Computed values

Compound  Symmetry  Case  Theory  Result
Bi2CuPd9  P4/mmm  Ni atom occupying a Pd lattice site (Ni_{Pd}) (site 4 of 4), 1 in every 18 substituted  DFT-PBEsol  average DOS within approximately ±0.4 eV of the Fermi level 0.714 states/eV per atom; spin polarization around the Fermi energy -9.00 %; net μ_spin per cell 0.934 Bohr magnetons; maximum spin magnetic moment on a single atom 0.398 Bohr magnetons
Sn8Cu7Au  P-3m1  neutral vacancy on the Sn sublattice (V_{Sn}) (site 2 of 4), supercell size: 48 atoms  DFT (r2SCAN)  average DOS within approximately ±0.4 eV of the Fermi level 0.326 states/eV per atom